Computed values

Crystal, Symmetry, Functional, Result
Ti4MgO8, #216, r²SCAN, average 700–1350 nm optical absorption per particle volume for a small spherical nanoparticle in water 19.4 μm² per μm³; average 400–700 nm optical absorption per particle volume for a small spherical nanoparticle in water 1.1 μm² per μm³
OsSc6Sb2, #189, "the Boltzmann equation for a metal (on r2SCAN's electron-phonon coupling, with PBEsol's spin-orbit correction)", "electronic mean free path ℓ at T = 300 K from r²SCAN, with any spin–orbit coupling correction included 1.2 nm; intrinsic (phonon-limited) resistivity ρ_e-ph at T = 300 K (r²SCAN plus SOC correction, if any) 256.60 μΩ-cm; r2SCAN resistivity of a square wire of width 8 nm at 300 K, including any spin-orbit correction 213.5 μΩ-cm; Drude scattering time τ at 300 K 4.87 fs; ratio of worst-direction to best-direction resistivity in r2SCAN, after any SOC correction 1.55; r2SCAN electron-phonon resistivity at 300 K in the lowest-resistivity direction, including any SOC correction 196.19 μΩ-cm"
PbCu6O8Se2Cl5, #12, "r2SCAN+U with the gap of HSE06, with independent particles", film extinction coefficient at 193 nm 0.55; refractive index n of the film at 193 nm 2.24
KSeH, R3m, HSE06+D3, calculated minimum direct band gap 3.86 eV; mass density 2.75 g/cm³; energy relative to the most stable decomposition products -67 meV atom⁻¹